Computed values

CaCoS2O8 in C2/m by r2SCAN+rVV10 -> volume per atom 12 Å³ per atom
Pb2Fe2OS2F2 in I4/mmm, -2% biaxial strain in the (001) plane by HISS -> volume per atom 16 Å³ per atom
SrPtGa3 in I4mm by HSE06 -> volume per atom 21 Å³ per atom
LaScIn2O6 in R-3, +0.8% uniaxial strain along [11-20] by PBEsol -> volume per atom 15 Å³ per atom